Computed values

According to HSE06 (partly with r2SCAN force constants) + T-matrix and Boltzmann transport, Ge on C's site in 4H-SiC (P63mc) (4H polytype, hexagonal (h) C site, neutral, averaged over directions) (remark: the same calculation in r2SCAN missed its lab check) has a κL at 300 K with 1 × 10¹⁷ defects/cm³ of 468 W/m·K, a 300 K lattice thermal conductivity at a defect density of 1E18 cm-3 of 444 W/m·K, a lattice thermal conductivity κl (300 K, 1e19 defects/cm³) of 349 W/m·K and a 300 K lattice thermal conductivity at a defect density of 1E20 cm-3 of 190 W/m·K.